DFT results

formula; space group; functional; calculated band gap [eV]
Y₂GeSiO₇; Cm, no. 8; GGA-PBEsol; 4.5